compound; symmetry; functional; real relative permittivity (n² − k²) at 633 nm; imaginary part of the dielectric constant at a wavelength of 633 nm
LaPdAu₂; Cmcm; r2SCAN meta-GGA; 0.89; 16
BaAg₃Au; I4mm; r2SCAN meta-GGA; -7.1; 9.5
C20H20F6O4PS12; P-1; r2SCAN+rVV10; 3.6; 0.12
ScMn₂Al; P4mm; r2SCAN meta-GGA; -2.1; 25